First-principles data

rev-vdW-DF2 run on SbScSe3 (space group R3m) (remark: without LO-TO splitting) finished: highest optical phonon frequency at Γ = 263 cm^-1
LDA run on Ga3P2As (space group P3m1), Cd substituting for Ga (site 4 of 6), 1 in 18 (remark: doubtful: it includes the strain energy of another functional's geometry) finished: substitutional energy = 1.15 eV
LDA run on V2SnPtS7Te (space group Cm) finished: net magnetic moment μ = 0.15 Bohr magnetons per atom
PBEsol run on Zr6CO2 (space group P-31m) finished: electronic density of states near the Fermi level (within about 0.4 eV) = 0.852 states/eV per atom, shear modulus (VRH average) = 69.62 GPa, isotropic Young's modulus in the Voigt–Reuss–Hill (VRH) scheme = 183.8 GPa, C11 = 279.2 GPa, C12 = 120.6 GPa, C13 = 111.8 GPa
r²SCAN+SOC run on SrPdSn3 (space group I4mm), Ca substituting for Sr, 1 in 5 (remark: doubtful: it includes the strain energy of another functional's geometry) finished: substitutional energy = 0.54 eV
PBEsol run on (100) Ge3IrSr surface (space group I4mm), 6.7 Å thin film finished: electronic density of states near the Fermi level (within about 0.2 eV) = 0.566 states/eV per atom
EAM (force field) run on CoNi4 (space group I4/m) finished: volume = 10.9 Å³ per atom
HSE06+D3(BJ) run on ScCl (space group R-3m), sheet, 2 layers finished: electronic density of states near the Fermi level (within about 0.2 eV) = 1.056 states/eV per atom
N12 run on Ba2LuWO6 (space group Fm-3m), (110) surface, 5.9 Å film (remark: doubtful: it includes the strain energy of another functional's geometry) finished: surface energy σ = 1.12 J/m2
r2SCAN run on Al2CuMo5 (space group P-4m2), neutral Mo-on-Cu antisite defect, 32-atom simulation cell finished: mean outward relaxation of the nearest neighbours around the defect = 0.004 Å, max. displacement of host atoms = 0.064 Å
r2SCAN run on Ir2Yb (space group Fd-3m), Lu substitutional on Yb, 1/8 substitution finished: electronic density of states near the Fermi level (within about 0.4 eV) = 0.734 states/eV per atom
SevenNet-l3i5 (machine-learned potential) run on Rb2Sb2Al2O7 (space group P-3m1), (10-11) surface, 12.7 Å film finished: surface energy σ = 0.71 J/m2
r²SCAN+rVV10 run on BaP3 (space group C2/m), Sn substituting for P (3-fold site), 1 in 24 (remark: doubtful: the moment doesn't fit the electron count, so bands are partly filled on this k-mesh) finished: total spin moment per cell = 0.778 μB, largest atomic spin magnetic moment = 0.064 μB
PBEsol run on (001) O4TaTi surface (space group P2/c), 5.0 Å thin film (remark: doubtful) finished: E_vac − EF = 4.50 eV
HSE06 run on Ag2HgI4 (space group I-42m), (101) surface, 22.6 Å film finished: average nearest-neighbor distance ⟨dNN⟩ = 2.813 Å, slab thickness between the outermost nuclei = 22.20 Å, minimum atomic pair distance r_min = 2.755 Å
r²SCAN+SOC run on AgMgPtZr (space group F-43m), Hf substitutional on Zr, 1/8 substitution (remark: doubtful: it includes the strain energy of another functional's geometry) finished: substitutional energy = 0.06 eV
PBEsol run on AlCa5Zn2 (space group Fmmm), Hg substitutional on Zn, 1/8 substitution finished: substitutional energy = -0.76 eV
HSE06 run on (100) Cd2SSe4Zn3 surface (space group C2), 4.6 Å thin film finished: computed Eg (direct) = 2.376 eV
HSE06 run on (110) AlY2Zn surface (space group Fm-3m), 10.0 Å thin film finished: E_vac − EF = 3.64 eV
HSE06 run on I3Np (space group P63/m) (remark: not the ground state) finished: largest atomic spin magnetic moment = 3.977 μB
LDA run on Ag2BaInSe4 (space group I-42m), neutral vacant Ba site, 32-atom simulation cell (remark: doubtful: the average over energy may be far from the value at the Fermi level itself, and can even change the other way) finished: electronic density of states near the Fermi level (within about 0.4 eV) = 0.427 states/eV per atom
SevenNet-0 (machine-learned potential) run on MoTa5 (space group Cmmm) finished: bulk modulus = 212 GPa
r2SCAN run on (101) Co2PdTi2 surface (space group P4/mbm), 9.3 Å thin film finished: surface energy σ = 2.32 J/m2
r2SCAN run on C15 Co2Ti, Ga substitutional on Co, 25% Ga-doped finished: lattice constant a = 6.710 Å, average of the 6 shortest interatomic distances from the doping site = 2.339 Å, relative variation of the volume per atom = 5.988 %